When BaTh₃Ir₂Pt₂ (space group Pmmn, #59) is calculated with r2SCAN+rVV10, the cell volume per atom is 25 Å³ per atom.
When the (0001) surface of Tl3SbO3 (space group P-3) is calculated with HSE06, with the vacuum from r2SCAN+rVV10, the IP_HSE06 is 4.14 eV and the EA (HSE06, most stable surface) is 2.65 eV.
We ran r2SCAN+rVV10 on RuSb₂Te (space group P1̄, #2) and found that its cell volume per atom is 25 Å³ per atom.
When Er2NiBi2 (space group R3m) is calculated with PBEsol, the mass per unit volume is 10.88 g/cm^3 and the N(E_F) is 0.18 per eV per atom.
When the (100) surface of Y3PbB (space group Pm-3m) is calculated with r²SCAN, the surface energy σ is 1.1 J m⁻².
We ran r²SCAN on a Hᵢ center in LuRh₂B₂C (space group I4/mmm, #139) and found that its binding energy of an extra hydrogen atom to the host lattice is -0.45 eV, its relaxation volume of one H interstitial is 2.3 Å^3 and its change in total magnetization of the cell upon insertion of one H atom is 0.00 μB.
We ran HSE (25% exact exchange in Si, 33% in Ge) defect energies with mass action on In-doped (10^20.37 cm⁻³) GeSi with x_Si = 25% and a growth temperature of 425 °C and found that its log₁₀(p/cm⁻³) is 20.37 and its chemical-potential supersaturation is 0.887 eV.
When CsCeRh5As2 (space group P4/mmm) is calculated with PBE, the cell volume per atom is 21 Å³ per atom.
When LiLuO₂ (space group Pnma, #62) is calculated with HSE06, the calculated electronic band gap is 6.1 eV.
We ran r²SCAN on MgZr₂As₃ (space group Immm, #71) and found that its ΔH_f is -1.1 eV per atom.
When KGe₂N₃ (space group Cmc2₁, #36) is calculated with r²SCAN, the static dielectric constant κ is 10.
We ran r²SCAN on HoPdIn (space group P6̄2m, #189) and found that its cell volume per atom is 21 Å³ per atom.
We ran HSE06, with the vacuum from r2SCAN+rVV10 on the ZrPtGe (111) surface (space group F4̄3m, #216) and found that its IP_HSE06 is 4.49 eV and its electron affinity χ calculated with HSE06 is 2.90 eV.
We ran r2SCAN+rVV10 on the Ca₂RuPd (331) surface (space group Fm3̄m, #225) and found that its work function is 2.7 eV.
When Sc2CCl2 (space group R3m) is calculated with r2SCAN+rVV10, the ΔH_f is -1.6 eV per atom.
We ran r²SCAN on NpOSe (space group P4/nmm) and found that its elongation of the equilibrium morphology is 1, its area fraction of the dominant facet family in the Wulff shape is 63 % and its area-weighted mean surface energy from the Wulff construction is 0.59 J m⁻².
When AlHF2 (space group C2/c) is calculated with r²SCAN, the separation between the STH level and the top of the valence band is 4.24 eV and the hole self-trapping energy is 1.69 eV.
We ran r2SCAN+rVV10 on alpha-PtO₂ (space group P3̄m1, #164) and found that its cell volume per atom is 11 Å³ per atom.
We ran r²SCAN on NiAs (space group I4/mmm, #139) and found that its mass per unit volume is 6.14 g/cm^3, its E_coh is 3.88 eV per atom and its N(E_F) is 0.81 per eV per atom. As measured, NiAs (niccolite, P63/mmc) has a density of 7.775 g/cm³ (298 K).
We ran r2SCAN-D4 on ITW-type SiGeO4 with 1 CF2 bridges and found that its volumetric mass density is 2.63 g/cm^3.
When NaLuO₂ (space group C2, #5) is calculated with HSE06, the calculated electronic band gap is 5.7 eV.
We ran r²SCAN on the La₂NiCu (210) surface (space group Fm3̄m, #225) (NM calculation) and found that its work function is 2.3 eV.
When cubic RbMgCl₃ is calculated with r2SCAN+rVV10, the hole self-trapping energy is 0.74 eV, the separation between the STH level and the top of the valence band is 2.56 eV and the hole polaron migration barrier is 0.18 eV.
We ran r²SCAN on the TmCuGe (0001) surface (space group P6₃mc, #186) (remark: on the Tm side of (0001), nearest to Tm) and found that its r2SCAN dissociative adsorption energy of CH₄ (adjacent fragments) is -1.51 eV.